At the ωB97M-V with measured sublimation enthalpies level, the reaction Ru(C6H6)(chd)(g) → Ru(s) + 5/3 C6H6(g) + C2H4(g) (chd: 1,3-cyclohexadiene) (remark: this method missed its lab check) shows a 298 K reaction enthalpy of -1.20 eV.